Simulation summary

rutile (titanium(IV) oxide) by WC → reciprocal of the direction-averaged inverse hole effective mass 2.620 m₀ [expt.: TiO2 (anatase, I41/amd): hole mass 0.8 m_e]
tetragonal perovskite strontium zirconium oxide, +0.8% uniaxial strain along [001] by DFT (PBE) → reciprocal of the direction-averaged inverse hole effective mass 2.362 m₀, strain energy per atom 0.716 meV atom⁻¹, uniaxial stress (tension positive) 2.181 GPa
Na2HfMoO6 (space group R3), +1.5% uniaxial strain along [1-100], other dimensions held by DFT (PBEsol) (remark: doubtful) → reciprocal of the direction-averaged inverse hole effective mass 2.889 m₀
Ba1 O6 Pb1 Zr2 (space group Amm2) by BLYP → reciprocal of the direction-averaged inverse hole effective mass 1.706 m₀
Al4 Ga1 In1 P6 (space group C222) by GLLB-SC → reciprocal of the direction-averaged inverse hole effective mass 0.348 m₀
beta-bismuth(I) iodide by DFT-LDA → reciprocal of the direction-averaged inverse hole effective mass 0.338 m₀
Ge1 Pt1 Zr1 (space group F$\bar{4}$3m) by DFT-LDA → reciprocal of the direction-averaged inverse hole effective mass 0.411 m₀, polycrystalline shear modulus in the Voigt-Reuss-Hill approximation 65.56 GPa, modulus of elasticity (Hill average) 174.5 GPa, elastic constant C$_{11}$ 236.2 GPa, elastic constant C$_{12}$ 139.9 GPa
In1 Nb2 O8 Sc1 (space group P2), +3% shear strain between [001] and [010] by DFT (PBE) (remark: doubtful) → reciprocal of the direction-averaged inverse hole effective mass 2.518 m₀
Mo1 Se1 Te1, 2D form, +1.2% biaxial strain in its plane by DFT (PBEsol) → reciprocal of the direction-averaged inverse hole effective mass 0.654 m₀, strain energy per atom 3.212 meV atom⁻¹, average in-plane stress (tensile positive) 1.419 N/m
Ge3 Pb1 S4 (space group Cm) by DFT (PBE) → reciprocal of the direction-averaged inverse hole effective mass 0.357 m₀
cubic perovskite magnesium titanium trioxide by mBJ (remark: doubtful) → reciprocal of the direction-averaged inverse hole effective mass 1.536 m₀
As2 Nb1 O8 Ta1 (space group Pm) by DFT (PBEsol) → reciprocal of the direction-averaged inverse hole effective mass 2.023 m₀
alpha-tungstic oxide (space group P4/ncc), +1.2% biaxial strain in the (001) plane by DFT (r2SCAN) (remark: doubtful) → reciprocal of the direction-averaged inverse hole effective mass 2.727 m₀
tetragonal strontium tin oxide by DFT (r2SCAN) (remark: doubtful) → reciprocal of the direction-averaged inverse hole effective mass 1.931 m₀
O12 Rb1 Sb3 Sn2 (space group R$\bar{3}$) by DFT (PBEsol) → reciprocal of the direction-averaged inverse hole effective mass 5.648 m₀
Hf1 O8 Si1 Sn2 (space group Pmmm), +1% biaxial strain in the (001) plane by DFT (r2SCAN) → reciprocal of the direction-averaged inverse hole effective mass 2.046 m₀, strain energy per atom 4.041 meV atom⁻¹, direction-averaged in-plane stress σ$_{ip}$ (positive for tension) 6.078 GPa